Relaxed structures from a DFT study of these cases:
- an O vacancy with added H near the interface of amorphous Al2O3 on amorphous SiO2
- an O vacancy near the interface of amorphous Al2O3 on amorphous SiO2

They can include metastable forms and reference structures, such as a clean host or a free molecule. Learned potentials proposed many of the starting structures, and made any amorphous part.

A periodic cell (Al52HO147Si35, charge +1), relaxed in r2SCAN:
235
Lattice="11 0 0 0 11 0 0 0 24.3453" pbc="T T T"
Al 2.384 8.393 0.035
Al 5.353 0.995 0.128
Al 2.499 2.901 0.136
O 2.87 6.335 0.188
Si 7.124 7.407 0.235
O 1.047 1.943 0.368
Si 8.903 5.147 0.406
O 4.191 8.693 0.357
O 4.072 2.151 0.509
Al 6.001 4.805 0.572
O 2.377 10.281 0.595
Al 0.876 0.205 0.758
Al 10.519 2.802 0.844
O 7.655 4.343 1.139
O 9.447 1.529 1.184
O 6.067 6.535 1.169
Al 9.848 7.759 1.216
O 8.087 8.302 1.239
O 9.554 6.033 1.642
Al 3.834 10.003 1.602
O 5.141 0.179 1.734
O 1.856 7.978 1.686
O 2.638 3.704 1.763
Al 2.384 6.298 1.923
O 5.441 4.101 2.071
Al 4.172 2.945 2.175
O 10.921 3.541 2.399
O 0.619 10.846 2.507
Al 8.513 1.257 2.571
O 10.513 8.518 2.594
Al 7.415 9.084 2.822
O 7.499 10.827 2.783
Al 5.44 6.764 2.903
Al 1.257 9.173 2.863
Al 7.138 4.1 2.989
Al 10.323 5.144 2.99
O 1.202 5.53 2.974
O 5.809 8.45 2.964
O 7.091 2.263 3.103
Al 1.519 3.668 3.193
O 3.694 6.423 3.166
O 3.07 9.848 3.175
Al 5.931 0.852 3.251
O 4.421 1.978 3.625
O 8.764 4.377 3.694
Al 0.323 0.853 3.921
O 1.66 1.975 3.887
O 6.374 5.605 3.926
O 9.604 1.338 3.977
O 8.392 8.384 4.09
O 10.166 6.261 4.332
Al 10.197 7.989 4.321
O 2.77 4.046 4.433
O 0.975 8.545 4.511
Al 3.027 5.739 4.745
Al 3.871 10.262 4.673
O 5.554 10.816 4.674
Al 3.162 2.316 4.975
Al 9.129 5.183 5.344
Al 9.426 2.348 5.42
O 10.898 3.281 5.42
O 0.247 10.879 5.467
O 3.003 0.511 5.595
O 3.561 8.788 5.626
Al 6.217 5.928 5.749
O 4.401 5.693 5.804
Al 7.879 8.201 5.789
O 8.003 6.379 6.024
Al 1.873 8.314 5.957
O 8.398 3.633 6.071
O 1.994 6.573 6.105
O 7.977 10.015 6.133
Al 6.506 0.013 6.211
O 6.101 7.717 6.164
O 9.847 8.329 6.2
Al 9.698 10.404 6.467
Al 1.605 0.133 6.577
O 6.557 1.648 6.61
O 3.534 2.934 6.681
O 10.312 5.47 6.729
O 9.501 1.209 6.758
Al 4.728 8.507 6.898
Al 10.997 3.916 7.018
O 6.098 4.576 7.016
Al 7.116 3.152 7.134
Al 4.335 4.527 7.233
O 5.595 9.989 7.261
O 1.693 9.495 7.356
Al 9.854 6.927 7.589
O 1.293 1.416 7.724
O 1.564 4.216 7.686
Al 1.858 5.932 7.807
Al 2.524 2.778 8.241
O 10.136 10.468 8.224
Al 10.528 1.294 8.34
O 3.559 5.859 8.323
O 10.159 3.085 8.369
O 0.499 6.968 8.448
O 8.839 8.112 8.581
O 4.006 8.741 8.554
O 8.744 5.669 8.768
O 7.368 3.269 8.94
O 4.237 3.589 8.976
Al 2.426 9.371 9.008
Al 5.72 9.607 8.987
Al 8.997 4.005 9.322
Al 8.969 9.707 9.295
Al 7.801 6.984 9.402
O 7.332 10.347 9.36
O 6.242 7.877 9.575
O 5.065 0.116 9.728
Al 5.833 3.604 9.794
O 1.945 2.701 9.946
O 2.444 10.809 10.03
Al 3.701 5.264 10.097
O 10.859 1.031 10.209
O 1.773 5.434 10.153
Al 0.681 6.843 10.219
O 1.899 8.197 10.336
O 5.603 5.235 10.364
Al 6.684 0.647 10.5
Al 1.595 1.23 10.847
O 8.295 1.271 10.86
O 9.816 4.072 10.867
O 9.512 9.912 10.928
O 5.949 2.433 11.128
O 4.022 6.821 11.133
Al 5.856 6.884 11.074
Al 4.035 10.805 11.115
Si 9.645 0.48 11.228
O 7.717 6.692 11.152
O 10.3 7.167 11.178
Al 1.497 3.949 11.256
Si 2.939 7.941 11.613
O 3.3 4.13 11.694
O 3.826 9.232 11.896
O 5.848 10.914 11.948
O 3.101 0.917 12.118
Si 9.08 6.742 12.139
O 0.971 2.396 12.22
O 7.652 4.044 12.321
Si 9.243 4.439 12.354
O 0.855 5.027 12.531
Si 6.47 3.025 12.607
O 6.013 7.959 12.693
H 5.221 8.561 12.655
O 10.085 0.788 12.753
O 2.05 7.388 12.817
O 8.601 7.86 13.247
Si 10.784 2.134 13.343
O 5.329 3.947 13.306
Si 3.711 4.008 13.281
Si 6.171 0.273 13.494
O 6.867 1.739 13.524
O 9.843 3.429 13.463
Si 1.612 5.983 13.56
Si 3.298 1.056 13.751
Si 7.216 8.432 13.84
O 3.221 2.646 14.029
O 7.092 10.045 14.018
O 3.01 5.259 14.051
O 4.72 0.399 14.2
O 2.166 0.205 14.505
O 0.586 6.409 14.712
O 0.198 1.806 14.857
O 6.899 7.763 15.246
Si 1.061 0.667 15.609
O 0.195 10.422 16.116
Si 10.944 6.55 16.182
O 9.751 5.473 16.413
O 10.323 8.032 16.396
O 1.824 1.316 16.845
Si 6.808 7.878 16.873
O 1.123 6.297 17.236
Si 10.662 9.377 17.234
O 5.354 7.311 17.253
O 7.054 9.457 17.267
O 7.771 6.765 17.525
O 8.128 1.218 17.589
O 1.695 3.761 17.651
Si 8.81 5.549 17.746
O 3.175 8.362 17.924
O 8.164 4.047 17.95
O 9.407 9.993 18.019
Si 1.857 2.245 18.146
Si 7.935 10.623 18.062
Si 1.831 5.257 18.236
O 3.384 5.716 18.267
Si 4.171 7.14 18.311
O 0.692 9.023 18.408
Si 7.984 2.547 18.589
O 3.288 2.031 18.873
O 9.726 6.108 18.965
Si 2.172 9.026 19
O 0.731 1.752 19.225
O 6.499 2.304 19.228
O 2.589 10.538 19.283
O 7.257 10.781 19.533
O 1.076 5.252 19.675
O 9.034 2.445 19.842
Si 3.311 0.81 19.943
O 4.684 7.287 19.853
O 4.814 0.412 20.231
Si 6.314 0.966 20.15
Si 10.641 5.76 20.263
O 2.297 8.121 20.339
Si 0.785 1.426 20.833
O 9.687 4.723 21.043
Si 3.624 7.53 21.068
O 2.373 1.261 21.211
Si 9.554 3.154 21.223
O 10.973 0.124 21.306
O 10.974 6.847 21.372
O 0.047 2.637 21.599
O 6.624 1.339 21.659
O 3.344 6.191 21.912
O 4.266 8.634 22.057
O 9.908 8.985 22.122
O 8.532 2.867 22.436
Si 0.001 7.88 22.601
Si 10.101 10.52 22.551
O 8.679 0.253 22.739
Si 7.706 1.53 22.826
O 1.514 8.358 22.912
O 2.485 4.057 23.241
Si 3.42 5.356 23.293
Si 5.047 9.142 23.344
O 5.13 10.714 23.367
O 6.459 8.351 23.491
O 4.954 4.908 23.593
O 8.003 6.221 23.872
O 10.483 7.354 24.041
O 10.823 10.497 23.98
O 6.872 1.746 24.189
O 10.014 4.167 24.216

A periodic cell (Al52HO147Si35, charge +3), relaxed in HSE06:
235
Lattice="11 0 0 0 11 0 0 0 24.3453" pbc="T T T"
Al 2.39 8.325 0.031
Al 5.366 0.996 0.1
Al 2.518 2.897 0.155
O 2.904 6.305 0.204
Si 7.121 7.372 0.248
O 4.184 8.684 0.334
O 1.073 1.937 0.375
Si 8.91 5.115 0.445
O 4.096 2.159 0.524
Al 6.03 4.782 0.609
O 2.327 10.226 0.59
Al 0.851 0.195 0.702
Al 10.548 2.789 0.832
O 9.483 1.506 1.133
O 7.676 4.322 1.227
O 6.072 6.51 1.199
Al 9.849 7.708 1.199
O 8.096 8.249 1.249
Al 3.809 10.011 1.545
O 5.119 0.177 1.714
O 9.561 5.983 1.694
O 1.881 7.931 1.701
O 2.635 3.666 1.819
Al 2.419 6.261 1.933
O 5.446 4.093 2.122
Al 4.181 2.922 2.189
O 10.929 3.524 2.412
Al 8.501 1.215 2.47
O 10.518 8.524 2.541
O 0.62 10.864 2.469
O 7.486 10.801 2.724
Al 7.417 9.062 2.789
Al 1.263 9.19 2.792
Al 5.468 6.749 2.915
Al 7.105 4.055 3.021
Al 10.412 5.125 3.009
O 1.243 5.504 3.029
O 5.826 8.428 2.994
O 7.092 2.219 3.08
O 3.065 9.889 3.139
Al 5.939 0.821 3.2
O 3.732 6.383 3.176
Al 1.525 3.647 3.266
O 4.41 1.958 3.649
Al 0.306 0.856 3.869
O 9.596 1.343 3.88
O 8.698 4.163 3.912
O 1.636 1.98 3.999
O 6.41 5.609 3.981
O 8.401 8.428 4.083
O 10.082 6.296 4.26
Al 10.194 8.039 4.269
O 2.821 4.026 4.506
O 0.961 8.595 4.455
Al 3.867 10.336 4.612
Al 3.075 5.732 4.738
O 5.557 10.85 4.663
Al 3.183 2.322 5.017
Al 9.328 2.599 5.095
O 10.818 3.556 5.205
Al 9.17 5.282 5.359
O 0.253 10.873 5.406
O 3.039 0.551 5.646
O 3.588 8.867 5.583
Al 6.222 5.993 5.78
Al 7.908 8.29 5.785
O 4.398 5.786 5.887
O 1.938 6.596 5.918
Al 1.912 8.337 5.856
O 8.057 6.446 6.113
O 7.968 10.125 6.064
Al 6.523 0.14 6.151
O 6.147 7.793 6.157
O 9.821 8.407 6.162
Al 9.67 10.539 6.303
O 8.641 3.794 6.38
Al 1.594 0.092 6.521
O 9.571 1.379 6.524
O 6.668 1.795 6.48
O 10.457 5.625 6.729
Al 4.795 8.656 6.822
O 3.498 3.008 6.899
Al 10.663 3.872 6.91
O 6.092 4.636 7.046
Al 7.16 3.253 7.171
Al 4.275 4.657 7.345
O 1.679 9.469 7.302
O 5.673 10.125 7.272
Al 1.397 5.889 7.465
O 1.255 4.14 7.593
Al 9.711 7.022 7.556
O 1.177 1.336 7.682
Al 2.188 2.765 8.111
O 9.908 10.572 8.133
Al 10.408 1.311 8.171
O 3.064 5.825 8.231
O 10.114 3.042 8.424
O 0.368 7.079 8.445
O 8.55 8.178 8.437
O 4.05 8.805 8.447
O 8.873 5.789 8.81
Al 2.448 9.298 8.93
O 7.422 3.345 8.989
Al 5.647 9.75 8.995
Al 8.691 9.782 9.088
O 4.481 4.159 9.231
Al 9.032 4.119 9.264
Al 7.65 6.937 9.44
O 7.29 10.761 9.43
O 4.913 0.202 9.743
O 6.219 8.189 9.702
O 1.929 2.674 9.9
Al 6.068 4.048 9.912
Al 3.332 5.348 9.951
O 2.373 10.709 9.999
O 10.82 0.864 10.193
Al 0.661 6.933 10.167
O 2.058 8.056 10.223
O 1.513 5.384 10.336
O 6.501 5.703 10.286
Al 6.401 0.863 10.528
Al 1.601 1.145 10.77
O 9.699 3.906 10.87
O 9.271 9.818 10.909
O 4.125 6.642 11.015
O 5.932 2.594 11.103
O 8.103 7.401 11.066
Al 3.943 10.71 11.128
Al 5.959 7.211 11.222
Si 9.748 0.362 11.302
O 8.51 1.501 11.329
Al 1.4 3.849 11.294
O 10.639 7.598 11.38
Si 3.062 7.797 11.526
O 3.094 4.122 11.81
Si 9.241 8.232 11.77
O 3.887 9.109 11.763
O 5.757 0.027 11.959
Si 8.888 3.077 11.954
O 2.994 0.823 12.108
O 0.919 2.284 12.189
O 7.586 3.895 12.395
Si 6.259 3.044 12.709
O 2.146 7.218 12.712
O 10.394 0.355 12.77
O 0.708 4.924 12.761
O 6.197 7.801 12.834
H 10.865 4.702 13.179
O 9.716 2.893 13.303
O 5.178 4.041 13.315
O 8.774 8.505 13.269
Si 10.891 1.794 13.399
Si 3.559 3.98 13.361
Si 6.006 0.242 13.555
O 6.616 1.762 13.607
Si 1.607 6.044 13.684
Si 3.173 0.973 13.751
Si 7.218 8.483 13.877
O 3.141 2.566 14.028
O 6.931 10.089 14.113
O 4.552 0.304 14.223
O 2.877 5.186 14.203
O 2.021 0.13 14.469
O 0.527 6.546 14.715
O 0.182 1.719 14.947
O 7.183 7.776 15.301
Si 1.076 0.586 15.724
Si 10.917 6.562 16.24
O 0.21 10.387 16.275
O 9.738 5.464 16.388
O 10.307 8.022 16.518
O 1.945 1.296 16.831
Si 6.888 7.846 16.903
O 1.159 6.219 17.174
O 5.389 7.315 17.176
Si 10.666 9.336 17.392
O 7.106 9.411 17.355
O 8.142 1.157 17.62
O 7.764 6.691 17.606
O 1.732 3.714 17.653
Si 8.815 5.482 17.752
O 8.188 3.976 17.917
O 3.195 8.296 17.912
Si 1.913 2.208 18.164
Si 1.884 5.22 18.209
O 3.437 5.672 18.189
O 9.434 9.967 18.179
Si 7.953 10.584 18.152
Si 4.228 7.094 18.257
O 0.727 8.939 18.509
Si 7.992 2.499 18.596
O 3.32 2.005 18.919
O 9.781 6.009 18.939
Si 2.238 8.97 19.019
O 0.759 1.675 19.183
O 6.505 2.278 19.228
O 2.658 10.492 19.223
O 7.266 10.777 19.608
O 1.145 5.255 19.651
O 9.041 2.418 19.845
O 4.746 7.209 19.802
Si 3.33 0.752 19.953
Si 6.314 0.968 20.185
Si 10.695 5.711 20.248
O 4.828 0.386 20.28
O 2.394 8.091 20.364
Si 0.775 1.333 20.791
O 9.769 4.669 21.047
Si 3.727 7.474 21.043
O 10.914 0.053 21.232
O 2.348 1.141 21.2
Si 9.593 3.105 21.218
O 10.992 6.822 21.34
O 0.079 2.557 21.567
O 6.602 1.398 21.687
O 3.44 6.162 21.927
O 4.36 8.59 22.022
O 9.884 8.92 22.14
O 8.597 2.814 22.452
Si 10.067 10.47 22.5
Si 10.985 7.818 22.597
O 8.637 0.19 22.695
Si 7.724 1.505 22.823
O 1.488 8.294 22.939
O 2.51 4.05 23.265
Si 3.467 5.33 23.304
Si 5.066 9.125 23.332
O 5.117 10.697 23.374
O 6.476 8.34 23.527
O 4.983 4.86 23.639
O 7.972 6.151 23.915
O 10.812 10.509 23.913
O 10.448 7.258 24.027
O 6.909 1.708 24.209
O 10.017 4.153 24.238

A periodic cell (Al52HO147Si35, charge +1), relaxed in HSE06:
235
Lattice="11 0 0 0 11 0 0 0 24.3453" pbc="T T T"
Al 2.369 8.392 0.049
Al 5.362 1.012 0.112
Al 2.503 2.913 0.156
O 2.882 6.339 0.216
Si 7.108 7.4 0.263
O 4.166 8.724 0.349
O 1.049 1.96 0.384
Si 8.887 5.141 0.422
O 4.082 2.168 0.512
Al 5.997 4.805 0.6
O 2.327 10.278 0.61
Al 0.834 0.224 0.753
Al 10.52 2.802 0.863
O 9.465 1.515 1.195
O 7.646 4.342 1.168
O 6.056 6.528 1.2
Al 9.834 7.75 1.208
O 8.077 8.284 1.26
O 9.551 6.024 1.647
Al 3.801 10.04 1.585
O 5.117 0.21 1.728
O 1.862 7.981 1.709
O 2.646 3.684 1.8
Al 2.388 6.306 1.948
O 5.437 4.096 2.098
Al 4.177 2.926 2.192
O 10.919 3.525 2.429
O 0.593 10.88 2.508
Al 8.494 1.236 2.551
O 10.498 8.536 2.569
Al 7.397 9.075 2.831
Al 1.239 9.209 2.841
O 7.471 10.818 2.765
Al 5.438 6.76 2.93
Al 7.122 4.09 3.002
Al 10.327 5.135 2.987
O 1.202 5.511 2.974
O 5.797 8.442 2.975
O 7.083 2.253 3.095
Al 5.921 0.852 3.244
Al 1.527 3.666 3.22
O 3.696 6.404 3.198
O 3.051 9.906 3.167
O 4.41 1.991 3.665
O 8.744 4.358 3.723
Al 0.298 0.89 3.924
O 1.664 1.981 3.92
O 9.558 1.31 3.97
O 6.357 5.595 3.966
O 8.37 8.379 4.096
O 10.137 6.276 4.299
Al 10.179 8.009 4.299
O 2.763 4.043 4.504
O 0.953 8.576 4.48
Al 3.848 10.316 4.663
O 5.536 10.84 4.669
Al 3.053 5.735 4.78
Al 3.149 2.332 5.03
Al 9.111 5.212 5.317
Al 9.354 2.313 5.403
O 10.856 3.193 5.421
O 0.222 10.878 5.446
O 2.991 0.546 5.644
O 3.549 8.822 5.585
Al 6.197 5.941 5.78
Al 7.881 8.217 5.816
O 4.379 5.737 5.901
Al 1.87 8.323 5.906
O 1.931 6.58 6.004
O 8.009 6.383 6.065
O 6.105 7.736 6.147
O 7.947 10.033 6.105
Al 6.507 0.062 6.19
O 8.477 3.666 6.171
O 9.83 8.366 6.157
Al 9.678 10.359 6.417
O 6.615 1.714 6.518
Al 1.565 0.092 6.561
O 9.455 1.169 6.743
O 10.341 5.489 6.677
Al 4.743 8.571 6.839
O 3.476 2.979 6.877
Al 10.762 3.845 7.009
O 6.085 4.59 7.032
Al 7.125 3.188 7.176
O 5.577 10.059 7.233
O 1.658 9.462 7.325
Al 4.308 4.599 7.388
Al 1.584 5.89 7.621
Al 9.705 6.862 7.591
O 1.155 1.333 7.715
O 1.328 4.166 7.67
Al 2.213 2.729 8.162
O 10.002 10.388 8.212
Al 10.403 1.207 8.328
O 3.221 5.815 8.304
O 10.096 3.003 8.45
O 8.539 8.046 8.372
O 0.364 6.956 8.454
O 4.002 8.758 8.451
O 8.828 5.679 8.786
O 7.434 3.297 8.959
Al 2.437 9.312 8.97
Al 5.646 9.678 8.974
Al 8.723 9.616 9.109
O 4.51 4.028 9.217
O 7.255 10.491 9.305
Al 9.029 4.037 9.396
Al 7.608 6.836 9.406
O 6.167 8.05 9.618
O 4.996 0.183 9.724
O 1.94 2.657 9.92
Al 6.095 3.94 9.937
O 2.392 10.746 9.985
Al 3.41 5.221 10.057
O 10.8 0.838 10.184
Al 0.679 6.856 10.205
O 2.022 8.051 10.214
O 1.583 5.347 10.273
O 6.477 5.621 10.283
Al 6.594 0.752 10.509
Al 1.58 1.149 10.801
O 8.281 1.14 10.937
O 9.35 9.698 10.881
O 9.742 4.17 10.97
O 4.126 6.627 11.028
O 8.083 7.372 11.011
O 6.059 2.592 11.139
Al 4.01 10.752 11.114
Si 9.614 0.346 11.223
Al 5.935 7.154 11.186
Al 1.404 3.88 11.361
O 10.619 7.483 11.388
Si 3.058 7.797 11.509
O 3.215 4.102 11.716
Si 9.239 8.174 11.739
O 3.894 9.116 11.677
O 5.766 0.021 11.949
O 3.008 0.824 12.102
O 0.867 2.267 12.153
O 7.594 4.16 12.498
Si 9.212 4.368 12.498
O 10.154 0.497 12.723
Si 6.458 3.064 12.696
O 0.823 4.87 12.714
O 2.142 7.244 12.692
O 6.18 7.788 12.788
H 9.426 5.673 13.099
O 8.747 8.468 13.233
Si 10.733 1.922 13.314
O 5.239 3.895 13.349
Si 3.634 3.985 13.304
O 9.689 3.11 13.386
Si 6.079 0.3 13.517
O 6.832 1.747 13.557
Si 1.619 5.954 13.579
Si 3.205 1.033 13.73
Si 7.192 8.48 13.824
O 3.064 2.619 13.978
O 3.002 5.237 14.108
O 6.907 10.074 14.101
O 4.636 0.478 14.209
O 2.12 0.138 14.498
O 0.647 6.53 14.711
O 0.133 1.666 14.834
O 7.146 7.769 15.26
Si 1.053 0.606 15.628
Si 10.985 6.562 16.177
O 0.235 10.373 16.205
O 9.807 5.462 16.385
O 10.328 8.011 16.466
O 1.827 1.351 16.798
Si 6.905 7.854 16.858
O 1.172 6.285 17.215
O 5.421 7.323 17.214
Si 10.69 9.335 17.314
O 7.128 9.422 17.311
O 8.181 1.179 17.595
O 7.803 6.709 17.555
O 1.72 3.767 17.662
Si 8.863 5.511 17.718
O 8.226 4.003 17.899
O 3.236 8.343 17.927
Si 1.875 2.244 18.12
O 9.461 9.974 18.115
Si 7.984 10.594 18.096
Si 1.887 5.266 18.221
O 3.445 5.707 18.227
Si 4.247 7.124 18.277
O 0.738 8.954 18.459
Si 8.028 2.523 18.562
O 3.306 2.016 18.836
O 9.781 6.043 18.944
Si 2.233 8.997 19.003
O 0.754 1.734 19.193
O 6.537 2.3 19.191
O 2.623 10.522 19.241
O 7.284 10.786 19.552
O 1.15 5.29 19.672
O 9.062 2.447 19.828
O 4.744 7.241 19.834
Si 3.331 0.797 19.903
Si 6.333 0.977 20.127
O 4.835 0.42 20.199
Si 10.696 5.751 20.248
O 2.377 8.119 20.353
Si 0.803 1.396 20.795
O 9.768 4.707 21.048
Si 3.701 7.507 21.054
O 2.389 1.232 21.17
Si 9.591 3.142 21.205
O 10.98 0.101 21.267
O 10.982 6.859 21.353
O 6.614 1.376 21.638
O 0.074 2.599 21.578
O 3.398 6.196 21.934
O 4.333 8.619 22.039
O 9.906 8.982 22.119
O 8.562 2.86 22.414
Si 10.1 10.523 22.513
Si 10.991 7.872 22.595
O 8.674 0.253 22.685
Si 7.713 1.536 22.789
O 1.498 8.343 22.935
O 2.487 4.077 23.272
Si 3.434 5.366 23.316
Si 5.048 9.152 23.347
O 5.117 10.722 23.372
O 6.454 8.363 23.538
O 4.957 4.9 23.624
O 7.972 6.205 23.898
O 10.814 10.534 23.942
O 10.449 7.344 24.028
O 6.89 1.737 24.164
O 9.992 4.156 24.242

A periodic cell (Al52HO147Si35, net moment 1 μB), relaxed in HSE06:
235
Lattice="11 0 0 0 11 0 0 0 24.3453" pbc="T T T"
Al 2.374 8.434 0.046
Al 5.369 1.001 0.123
Al 2.507 2.908 0.141
O 2.886 6.341 0.202
Si 7.121 7.414 0.279
O 4.176 8.722 0.35
O 1.047 1.959 0.379
Si 8.886 5.145 0.423
O 4.083 2.154 0.502
Al 5.992 4.82 0.6
O 2.366 10.303 0.611
Al 0.86 0.225 0.781
Al 10.513 2.798 0.869
O 9.465 1.51 1.223
O 7.64 4.349 1.154
O 6.058 6.54 1.199
Al 9.845 7.76 1.232
O 8.087 8.296 1.28
O 9.56 6.033 1.637
Al 3.828 10.027 1.609
O 5.144 0.197 1.734
O 1.867 8.002 1.693
O 2.651 3.688 1.766
Al 2.395 6.325 1.933
O 5.437 4.094 2.085
Al 4.178 2.928 2.179
O 10.92 3.537 2.416
O 0.615 10.86 2.528
Al 8.512 1.244 2.6
O 10.516 8.519 2.604
O 7.491 10.819 2.806
O 1.194 5.529 2.924
Al 5.436 6.766 2.941
Al 7.415 9.073 2.879
Al 1.259 9.189 2.88
Al 7.131 4.095 3.005
Al 10.328 5.146 2.984
O 5.805 8.448 2.978
O 7.087 2.257 3.102
Al 1.531 3.681 3.181
O 3.688 6.43 3.194
O 3.076 9.874 3.183
Al 5.927 0.85 3.269
O 4.416 1.983 3.638
O 8.76 4.386 3.679
Al 0.321 0.877 3.948
O 1.665 1.991 3.879
O 6.366 5.592 3.942
O 9.591 1.327 4.004
O 8.385 8.354 4.128
O 10.183 6.245 4.333
Al 10.2 7.979 4.333
O 2.752 4.068 4.44
O 0.996 8.535 4.507
Al 3.861 10.282 4.695
O 5.545 10.831 4.697
Al 3.034 5.749 4.788
Al 3.145 2.334 4.989
Al 9.127 5.155 5.33
Al 9.415 2.298 5.472
O 10.897 3.198 5.469
O 0.249 10.885 5.476
O 2.985 0.532 5.605
O 3.563 8.804 5.635
O 4.408 5.694 5.829
Al 6.226 5.926 5.769
Al 7.912 8.2 5.875
O 8.023 6.358 6.024
Al 1.869 8.324 5.975
O 8.383 3.604 6.056
O 1.995 6.582 6.13
O 7.99 10.029 6.103
Al 6.521 0.011 6.233
O 6.113 7.704 6.178
O 9.895 8.347 6.158
Al 9.71 10.357 6.484
Al 1.593 0.147 6.596
O 6.577 1.645 6.631
O 3.511 2.949 6.691
O 10.297 5.414 6.713
O 9.495 1.166 6.802
Al 4.743 8.516 6.899
O 6.096 4.571 7.018
Al 10.972 3.865 7.053
Al 7.116 3.154 7.161
Al 4.331 4.53 7.269
O 5.629 9.977 7.28
O 1.681 9.509 7.358
Al 9.768 6.849 7.567
O 1.255 1.421 7.74
O 1.535 4.21 7.699
Al 1.817 5.924 7.84
O 8.576 8.11 8.236
Al 2.508 2.791 8.26
O 3.525 5.847 8.335
O 10.072 10.404 8.258
Al 10.487 1.258 8.37
O 10.113 3.071 8.415
O 0.417 6.94 8.445
O 3.989 8.758 8.519
O 8.735 5.726 8.766
O 7.365 3.312 8.961
O 4.248 3.59 8.98
Al 2.427 9.387 9.013
Al 5.687 9.592 9.023
Al 8.866 9.573 9.248
Al 8.98 4.068 9.353
Al 7.722 7.035 9.39
O 7.304 10.342 9.403
O 6.17 7.894 9.626
O 5.046 0.114 9.735
Al 5.83 3.641 9.834
O 1.906 2.71 9.948
O 2.421 10.852 9.982
Al 3.702 5.316 10.126
O 10.825 0.957 10.211
O 1.736 5.44 10.156
Al 0.671 6.864 10.217
O 1.894 8.192 10.279
O 5.594 5.268 10.401
Al 6.646 0.631 10.548
Al 1.576 1.228 10.835
O 9.746 4.183 10.904
O 9.554 9.782 10.919
O 8.291 1.142 10.951
O 5.966 2.426 11.124
O 3.991 6.842 11.123
Al 4.005 10.822 11.122
O 7.773 6.704 11.154
Al 5.858 6.935 11.222
O 10.362 7.254 11.229
Si 9.657 0.385 11.252
Al 1.484 3.953 11.267
Si 8.934 7.922 11.512
Si 2.924 7.964 11.6
O 3.285 4.147 11.682
O 3.678 9.304 11.858
O 5.767 10.944 11.973
O 3.059 0.967 12.086
O 0.912 2.361 12.192
O 7.578 4.066 12.333
Si 9.176 4.388 12.411
Si 6.44 3.004 12.629
O 0.852 4.963 12.579
O 1.978 7.377 12.747
O 10.176 0.611 12.756
O 5.994 7.772 12.772
O 8.545 8.363 13.02
H 9.339 5.678 13.055
Si 10.756 2.03 13.321
O 5.27 3.874 13.334
Si 3.668 4.034 13.276
O 9.706 3.214 13.385
Si 6.062 0.275 13.529
O 6.836 1.714 13.533
Si 1.597 5.994 13.536
Si 3.213 1.118 13.717
Si 7.071 8.432 13.755
O 3.076 2.701 14.003
O 3.017 5.314 14.03
O 6.845 10.024 14.131
O 4.626 0.531 14.219
O 2.103 0.225 14.459
O 0.617 6.43 14.722
O 0.133 1.772 14.861
O 7.11 7.725 15.211
Si 1.04 0.665 15.599
Si 10.974 6.551 16.177
O 0.23 10.408 16.153
O 9.796 5.462 16.419
O 10.345 8.022 16.427
O 1.818 1.351 16.808
Si 6.888 7.855 16.804
O 1.155 6.306 17.234
O 5.407 7.334 17.2
O 7.124 9.428 17.25
Si 10.697 9.359 17.258
O 7.787 6.73 17.538
O 8.171 1.195 17.575
O 1.729 3.781 17.668
Si 8.841 5.533 17.735
O 8.203 4.025 17.925
O 3.239 8.376 17.925
Si 7.976 10.596 18.042
Si 1.88 2.255 18.118
O 9.457 9.986 18.058
Si 1.875 5.283 18.228
O 3.429 5.736 18.239
Si 4.241 7.149 18.272
O 0.74 8.994 18.42
Si 8.023 2.529 18.558
O 3.314 2.023 18.829
O 9.748 6.083 18.966
Si 2.223 9.018 18.995
O 0.766 1.757 19.205
O 6.539 2.293 19.197
O 2.607 10.538 19.272
O 7.273 10.766 19.501
O 1.124 5.296 19.673
O 9.068 2.444 19.816
O 4.741 7.266 19.828
Si 3.336 0.814 19.907
Si 6.341 0.954 20.11
O 4.837 0.418 20.191
Si 10.676 5.767 20.256
O 2.368 8.124 20.339
Si 0.819 1.425 20.807
O 9.744 4.713 21.039
Si 3.694 7.517 21.05
O 2.408 1.275 21.177
Si 9.582 3.147 21.196
O 0.019 0.122 21.293
O 10.976 6.855 21.376
O 6.646 1.317 21.622
O 0.068 2.621 21.579
O 3.395 6.197 21.919
O 4.336 8.618 22.041
O 9.932 9.003 22.112
O 8.542 2.866 22.393
Si 10.136 10.536 22.534
Si 0.004 7.888 22.605
O 8.716 0.272 22.71
Si 7.721 1.529 22.787
O 1.517 8.357 22.923
O 2.503 4.071 23.252
Si 3.438 5.37 23.307
Si 5.058 9.151 23.35
O 5.127 10.721 23.366
O 6.468 8.371 23.543
O 4.966 4.914 23.611
O 7.988 6.228 23.902
O 10.467 7.385 24.043
O 10.846 10.525 23.964
O 6.887 1.737 24.148
O 9.98 4.148 24.237
